Task: estimate the DFT-HSE06 result for the phosphorus-scandium pair (P_Si–Sc_Si) in 4H-silicon carbide (4H polytype, charge +1, spin 1/2, on the quasi-cubic site of Si and the quasi-cubic site of Si, about C1 symmetry, nucleus: Si with 4 C at 1.87 to 1.88 Å, 1.87 Å from the atom with the most spin).
Answer: net unpaired spin inside the atomic Voronoi polyhedron 0.001 electrons, s-projected spin magnetization within the atom's PAW sphere -0.003 electrons, p-projected spin magnetization within the atom's PAW sphere -0.006 electrons and Nd↑ − Nd↓ in the atom's PAW sphere 0.008 electrons

Q: What does RPBE ΔSCF on r2SCAN+rVV10 geometries give for a C atom (in C8H13Pt; bonded to 3 C and Pt) of the adsorbed product of the step Pt(MeCp)Me3 → Pt(MeCp)Me2* + Me* on bare Cu(111) (coverage 1.14 per nm²) (remark: its lab check passed, but had no case like this; the product may have lower forms)?
A: The C 1s binding energy (referenced to the Fermi level, calibrated to one measured line) is 284.96 eV.

Task: estimate the r2SCAN+rVV10 result for the band of the Ga-O stretch of O bonded to Ga and Ti (mixed with the Ti-O stretch of OH bonded to Ga and Ti; Ti-Cl stretch of Cl bonded to Ti; one mode per cell) at the reacting site after the step O-H* + TiCl4 → O-TiCl3* + HCl on amorphous InGaZnO4 with 6.9 OH/nm² (1.2 nm² supercell) (remark: one small patch, and a learned potential made the glass; the product may have lower forms).
Answer: avg. bond length (stretching bonds) 1.882 Å, Cartesian interatomic force constant along the bond 8.7 eV/Å² and weight of the assigned motion in the band 51 %

Task: estimate the r2SCAN with a full core hole result for an O atom (neighbours Ga at 1.90 Å (which has 4 O), Zn at 2.02 Å (4 O), In at 2.10 Å (5 O), Zn at 2.41 Å (5 O); 2.47 Å from the defect) at an O vacancy (charge 0; the missing O was bonded to 1 In, 1 Ga and 2 Zn; nearest metals Zn at 1.6 Å, Zn at 1.7 Å, In at 2.2 Å, Ga at 2.4 Å and Zn at 2.8 Å) in amorphous In-Ga-Zn-O (In:Ga:Zn = 1:3:6) (broadening of 1 eV, energy axis shifted so the ZnO peak matches experiment) (remark: such values missed their lab check; a learned potential made the glass).
Answer: rising-edge energy at 0.25 Mb in the O K-edge absorption spectrum 531.46 eV, center of gravity of the O K-edge absorption from 528 to 548 eV 538.52 eV, O K-edge XAS peak position (1st of 2 peaks) 533.8 eV and O K-edge absorption peak energy (2nd of 2 peaks) 539.9 eV

Q: What does r2SCAN on HSE06 geometries give for the silicon-vacancy pair (Si_Ga–V_As) in zinc-blende gallium(III) arsenide (charge +1, spin 1/2, about Cs symmetry, nucleus: Ga with 4 As at 2.44 to 2.49 Å, 4.04 Å from the atom with the most spin) (remark: this charge is never the stable one)?
A: The net unpaired spin inside the atomic Voronoi polyhedron is 0.025 electrons.

Task: estimate the harmonic transition-state theory on optB88-vdW//rev-vdW-DF2 result for the elementary step Al(Me-amd)(CH3)* → Al(CH3)* + Me-amd* on the Co(0001) surface (Me-amd: N,N'-dimethylacetamidinate) (remark: the same calculation in rev-vdW-DF2 missed its lab check on barriers).
Answer: log10 of the forward rate constant in s⁻¹ at 200 °C 8.1, log10 of the forward rate constant in s⁻¹ at 300 °C 8.8, log10 of the forward rate constant in s⁻¹ at 400 °C 9.3 and lg(k_rev/s⁻¹) at 300 °C, site-normalised, unit coverages 10.9

Task: estimate the ωB97M-V/SMD//B3LYP-D4 with 12 explicit outer waters plus a DLPNO-CCSD(T) correction found without them result for the formation of [Sn(C2H3N3)2(H2O)3]²⁺ from [Sn(C2H3N3)(H2O)3]²⁺ and C2H3N3 in water (ligand, in any protonation state: 1,2,4-triazole) (remark: the same calculation in ωB97M-V/SMD missed its lab check; the method's mean absolute error on like measurements is 2.3 log units).
Answer: binding constant expressed as log10 K at 25 °C -1.4

Task: estimate the ωB97M-V//ωB97X-D3(BJ) result for the gas-phase dissociation Se(NH2)(NHtBu)⁺ → Se(NHtBu)⁺ + NH2 (remark: not checked against measurements; the ion is at best metastable).
Answer: energy change on dissociation at 0 K 2.58 eV

Q: What does DFT-r2SCAN give for an O atom (bonded to 2 In and 2 Ga; to 2 In and 1 Ga without the defect; 2.73 Å from the defect) at interstitial H (charge -1; as H on metal; nearest metals Ga at 1.8 Å, In at 2.1 Å, In at 2.3 Å, In at 3.0 Å and Ga at 3.3 Å) in amorphous In-Ga oxide (In:Ga = 1:1) (remark: such values missed their lab check; a learned potential made the glass; usually not the lowest form at this charge)?
A: The nuclear quadrupole coupling constant C_Q of ¹⁷O is 4.66 MHz and the ηQ is 0.30.

Q: What does r2SCAN+rVV10 give for one Nb atom on free-standing monolayer 1H-WSe2 with two neighbouring Se vacancies in the upper face (where it lands from above) (remark: this method missed its lab check)?
A: The height relative to the layer mid-plane (negative below) is 1.91 Å.

Task: estimate the PBEsol (partly with r2SCAN force constants) + T-matrix and Boltzmann transport result for Be on Ga's site in β-Ga2O3 [C2/m] (tetrahedral Ga site, charge +1, no free-carrier scattering, averaged over directions) (remark: the same calculation in r2SCAN missed its lab check on dopants that give free carriers; the defect's scattering is probably a little low).
Answer: threshold defect concentration (10% decrease in lattice thermal conductivity κ_lat, 300 K) 3.1e+19 cm^-3 and threshold defect concentration (50% decrease in lattice thermal conductivity κ_lat, 300 K) 4.9e+20 cm^-3

Task: estimate the r2SCAN+rVV10 result for the band of the symmetric C-H stretch of CH3 bonded to Si (9 modes per cell) on CH3-functionalized Si(111) surface with one group bonded to each top-layer Si (1.2 nm² supercell) (remark: not checked against measurements).
Answer: infrared band strength per cell for out-of-plane polarisation 29 km/mol

Task: estimate the B3LYP-D4/C-PCM with 12 explicit outer waters result for the [Ge(C9H6NO)(OH)5]²⁻ dianion in the aqueous phase (octahedral, singlet, ligand bound by 1 phenolic O; ligand, in any protonation state: 8-hydroxyquinolinate).
Answer: ⟨r(Ge–O_phenolic)⟩ 1.991 Å, ⟨r(Ge–OOH)⟩ 1.905 Å, hydrogen-bond number NHB (donor: solute, acceptor: outer waters) 2 and nHB accepted from outer-shell waters 10

Q: What does PBEsol ΔSCF on r2SCAN+rVV10 geometries give for a surface Zr atom (bonded to 5 O, and to F of the adsorbate; 1.0 Å below the adsorbate-free surface's top heavy atom) beside the adsorbed product of the step WF5* → WF4* + F* (earlier: WF6 dissociates at its bond to F) on clean monoclinic ZrO2(-111) surface (areal coverage of 0.75 per square nanometer) (remark: its lab check passed, but had no case like this; its calibration, in a metal, may not carry over; the product may have lower forms; less sure for a transition metal in a compound)?
A: The Zr 3d5/2 core ionization energy (relative to the vacuum level of the surface with no adsorbate, calibrated using one experimental peak) is 186.87 eV.

Q: What does DFT-r2SCAN give for Ga on Al's site next to Hf on Al's site in theta-Al2O3 [C2/m] (in its lowest form at each charge) (remark: not checked against measurements)?
A: The defect relaxation volume in charge state +1 at EF = E_VBM is 13.1 Å³, the charge-state +1 relaxation volume, Fermi level pinned to the conduction band edge is 20.2 Å³, the change in formation energy per unit tensile biaxial strain in the (001) plane for charge state +1 with the Fermi level at the valence band maximum is -262 meV/% and the strain derivative of the defect formation energy under uniaxial tension along [100], charge state +1, Fermi level at the VBM is -59 meV/%.

Task: estimate the PBEsol ΔSCF on r2SCAN geometries result for Na on Sn's site in alpha-SnO [P4/nmm] (charge -1, atom: Sn with 4 O at 2.16 to 2.28 Å, 3.4 Å from the defect) (remark: such values missed their lab check, which had only other elements).
Answer: Sn 3d core-electron binding energy shift (ΔCEBE) relative to the pristine lattice -0.34 eV

Q: What does r2SCAN-D4/SMD//B3LYP-D4 give for the aqueous cleavage of the Si-C bond of Si(OH)-CH2 at a corner of the cage Si4(CH2)6, whose other corners bear H (a cluster model of SiC) by acid hydrolysis with H3O⁺ (3 additional explicit water molecules, 1 M etchant, dissociative pathway) (remark: this method missed its lab check; no saddle was found, so a constrained structure stands in for it; probably too high, as the hydronium must stay beside the bond)?
A: The Gibbs energy at 25 °C of the second transition state, where the silicon–oxygen bond forms, referenced to infinitely separated reactants is 72.7 kJ/mol.

Task: estimate the DD-r2SCAN result for the calcium-vacancy pair (Ca_Al–V_N) in wurtzite aluminum nitride (M_tot = 0 μ_B at q = +2, M_tot = 1 μ_B at q = +1) (remark: such values missed their lab check).
Answer: relaxation energy in charge state +2, from the equilibrium geometry of charge state +1 1.16 eV, Huang–Rhys factor in charge state +2, starting from the geometry of charge state +1 30, effective mode energy in charge state +2, one-dimensional +2/+1 configuration coordinate 34 meV, relaxation energy in charge state +1, from the equilibrium geometry of charge state +2 1.25 eV, Huang–Rhys factor in charge state +1, starting from the geometry of charge state +2 29 and effective mode energy in charge state +1, one-dimensional +2/+1 configuration coordinate 38 meV

Q: What does r2SCAN+rVV10 on rev-vdW-DF2 geometries give for an ordered monolayer of the thiol C18H38S (R-SH → RS* + ½ H2, R = octadecyl) on bare ZrN(100) (3.82 molecules per nm², 2 per cell) (remark: this kind of calculation missed its lab check; such changes were mostly too negative)?
A: The Φ_coated − Φ_uncoated is 1.10 eV.

Q: What does binary-encounter-Bethe (BEB) theory on G0W0 levels//ωB97X-D3(BJ) give for gaseous TaCl4I (name: tetrachloroiodotantalum) (remark: not checked against measurements)?
A: The electron-impact ionisation rate coefficient for Maxwellian electrons at kT = 2 eV is 5.8e-16 m³/s, the electron-impact ionisation rate coefficient for Maxwellian electrons at kT = 3 eV is 5.2e-15 m³/s, the electron-impact ionisation rate coefficient for Maxwellian electrons at kT = 5 eV is 3.5e-14 m³/s and the electron-impact ionisation rate coefficient for Maxwellian electrons at kT = 10 eV is 1.8e-13 m³/s.

Q: What does DFT-r2SCAN give for an O atom (bonded to 4 In; 3.13 Å from the defect) at an O vacancy holding one H (charge +1; as H on metal; the missing O was bonded to 3 In and 1 Zn; nearest metals In at 2.1 Å, In at 2.2 Å, In at 2.6 Å, Zn at 3.3 Å and In at 3.4 Å) in a-In-Zn-O (cation ratio In:Zn = 5:1) (remark: such values missed their lab check; a learned potential made the glass)?
A: The nuclear quadrupole coupling constant C_Q of ¹⁷O is 3.65 MHz and the ηQ is 0.33.

Task: estimate the DFT-r2SCAN result for an ordered alloy with Cd substituting for 1 of 16 Ru atoms in Ru (ruthenium metal) [P63/mmc] (P-6m2 Ru15Cd cell, zero net charge, [0001] tensile loading, transverse and shear stresses relaxed) (remark: run without spin, though a magnetic state lies lower at the highest stress).
Answer: [2-1-10] lateral strain at a longitudinal tensile strain of 15% -2.8 % and [2-1-10] lateral strain at a longitudinal tensile strain of 17.5% -3.2 %

Task: estimate the PBEsol ΔSCF on r2SCAN+rVV10 geometries result for a C atom (bonded to 2 F, and to N and Ti of the surface) of intact adsorbed CF2 on bare TiN(100) (coverage 0.86 per nm²) (remark: not checked against measurements).
Answer: work-function-corrected C 1s binding energy shift vs. C with 2 bonded F neighbours in CF2 vapour (Φ of the adsorbate-free surface added) -7.18 eV

Task: estimate the HSE06 on r2SCAN geometries result for an In atom (bonded to 5 O; 2.60 Å from the defect) at interstitial H (charge +1; as a hydroxyl; nearest metals Zn at 2.5 Å, In at 2.6 Å, In at 2.6 Å, In at 3.3 Å and Zn at 3.4 Å) in amorphous In-Ga-Zn-O (In:Ga:Zn = 4:1:1) (remark: such values missed their lab check, which had only other elements; a learned potential made the glass).
Answer: ¹¹⁵In NQCC (C_Q) 195 MHz